compound, system, functional, remark, result
a-InGaZnO₄ functionalized with OH at 6.9 groups/nm², "surface In atom (bonded to 4 O, and to 2 F of the adsorbate; 1.3 Å below the adsorbate-free surface's top heavy atom) beside intact adsorbed WF6, surface coverage 0.86 nm⁻²", r2SCAN+rVV10, "one small patch, and a learned potential made the glass; the surface is metastable, as it has a lower form; a bond of the surface opens", smallest bond length d(In–O) 2.03 Å; length of the longest indium–oxygen bond 2.23 Å; shortest In–F_ads bond distance 2.20 Å; d_max(In–F_ads) 2.28 Å
*CH₃CH₂C(O)CHCHCCH → *CH₃CHC(O)CHCHCCH + *H over Mo(110), -, optB88-vdW//rev-vdW-DF2, the same calculation in rev-vdW-DF2 missed its lab check, transition-state energy relative to the adsorbed reactant 0.49 eV; E_TS relative to the gas-phase reactant -5.50 eV
polar Pca2₁ phase of ZrO₂ with 6.25 cat.% Ce, "(001) film, +2% biaxial strain, one Zr₃₀Ce₂O₆₄ SQS", r2SCAN+rVV10, -, effective number of nearest neighbors of Ce 6.7; average bond distance of Ce to its bonded neighbors 2.283 Å; effective number of nearest neighbors of Zr 6.6; average bond distance of Zr to its bonded neighbors 2.158 Å; effective number of nearest neighbors of O 3.3; average bond distance of O to its bonded neighbors 2.164 Å
Σ5 (310)[001] symmetric tilt grain boundary in bcc Ta, -, PBEsol, not checked against measurements; may depend on the cell's size, W_sep (work of separation) 4.36 J m⁻²